Crystal	Space group	Case	Theory	Average distance from the dopant site to its nearest neighbor [Å]	Relative change in mean atomic volume [%]
HfSiO4	P-6m2, hexagonal	P substitutional on O (P_O) (next to 1 Si), 1 in 24	PBEsol	2.219	-3.300